RPBE on r2SCAN geometries run on Si0.5Ge0.5(100)-(2×1), with one H on each dimer atom, then modified (H replaced by Cl: 1.6 per nm²), recoil ejection of Cl from the surface, kick along the outward normal to the Cl atom, which has 1 Cl-Si bond to the surface and is outermost, 1.22 nm² cell at 0 K (remark: not checked against measurements) finished: single-point removal energy of neutral Cl with no geometry optimization = 3.93 eV
r2SCAN meta-GGA run on reconstructed bare monoclinic HfO2(001) with O then replaced by S at 8.5 per nm², recoil ejection of Hf from the surface, Hf kicked along the outward surface normal, bonded by 2 Hf-O and 4 Hf-S bonds, 1.38 Å beneath the topmost atom, 1.06 nm² supercell, T = 0 K (remark: not checked against measurements) finished: single-point removal energy of neutral Hf with no geometry optimization = 18.02 eV